Calculated properties

Calculations on NaCaP (#189) with HSE06 yield a calculated band gap of 2.0 eV.